First-principles data

MoPd4 (space group I4/m) was studied in MEAM (force field), where its shear modulus (VRH average) equals 59.25 GPa, its E_VRH equals 162.8 GPa, its elastic stiffness c11 equals 280.5 GPa, its elastic stiffness c12 equals 171.1 GPa, its elastic stiffness c13 equals 191.3 GPa and its elastic stiffness c33 equals 262.0 GPa.

Within WC, CuGaGe (space group P4/nmm) is found to have a computed bandgap of 0.00 eV.